When MnPtSe4 [#12] is calculated with TM (remark: not the ground state), the maximum local spin moment is 3.150 Bohr magnetons.